First-principles data

Crystal & Space group & Method & Shear modulus G [GPa] & Young's modulus [GPa] & measured \\
\hline
monoclinic La28FePd11 & Cm & DFT (r2SCAN) & 13 & 34 & - \\
orthorhombic CaPtCu & Pnma & r²SCAN+rVV10 & 34 & 92 & - \\
hexagonal Au2Ga2Sb & P63/mmc & DFT (r2SCAN) & 18 & 52 & - \\
monoclinic Na2Zn2S3 & C2/c & r²SCAN+rVV10 & 23 & 60 & - \\
rhombohedral Y2MgO & R-3m & DFT (r2SCAN) & 40 & 100 & - \\
cubic RhSbSe & P213 & r²SCAN+rVV10 & 77 & 193 & - \\
Pt3Te2 & R32 & r²SCAN+rVV10 & 39 & 106 & - \\
changchengite (BiIrS) & - & r²SCAN+rVV10 & 84 & 211 & - \\
tetragonal ScCo4Zn8 & I4/mmm & DFT (r2SCAN) & 40 & 108 & - \\
TiNb12Sn3 & Pmmm & DFT (r2SCAN) & 57 & 155 & - \\
hexagonal Zr5Sn3 & P63/mcm & DFT (r2SCAN) & 59 & 151 & - \\
NiAs-type NbS & P63/mmc & r²SCAN+rVV10 & 105 & 266 & - \\
triclinic ZrV3O9 & P-1 & r²SCAN+U & 28 & 68 & - \\
triclinic Ca12Fe8Zr7TiSi4O48 & P-1 & r²SCAN+U & 66 & 169 & - \\
orthorhombic Sc7Ru2Te2 & Imm2 & r²SCAN+rVV10 & 40 & 102 & - \\
hexagonal niobium diboride & - & DFT (r2SCAN) & 209 & 508 & Young's modulus = 630 GPa \\
triclinic Bi8CuSi7O28 & P1 & DFT (r2SCAN) & 38 & 98 & - \\
tetragonal Rb2HgO2 & I4/mmm & r²SCAN+rVV10 & 13 & 35 & - \\
orthorhombic Sc6Ru5Zn & Immm & DFT (r2SCAN) & 59 & 155 & - \\
monoclinic BaSnSb2 & P21/m & r²SCAN+rVV10 & 22 & 55 & - \\
hexagonal Hf4PdC3 & P63/mmc & DFT (r2SCAN) & 110 & 279 & - \\
trigonal Mn2Co3Si & P-3m1 & DFT (r2SCAN) & 129 & 326 & - \\
ScNi2In & Fm-3m & DFT (r2SCAN) & 59 & 155 & - \\
Ag2Al2TeSe3 & C2 & r²SCAN+rVV10 & 16 & 44 & - \\
V-phase Nb4Ni4Si7 & - & DFT (r2SCAN) & 119 & 301 & - \\
orthorhombic Ta3AlC & Cmcm & DFT (r2SCAN) & 109 & 281 & - \\
monoclinic Ni17O4(AsO6)2(AsO4)4 & P2/m & r²SCAN+U & 79 & 203 & - \\
cubic Sc3Cu3Sb4 & I-43d & DFT (r2SCAN) & 47 & 120 & - \\
orthorhombic BaTbAgTe3 & Cmcm & DFT (r2SCAN) & 18 & 47 & - \\
3R-silver aluminate & - & DFT (r2SCAN) & 63 & 169 & - \\
columbite-type ZrTi2O6 & - & DFT (r2SCAN) & 88 & 231 & - \\
tetragonal ScHfSn & P4/nmm & DFT (r2SCAN) & 39 & 102 & - \\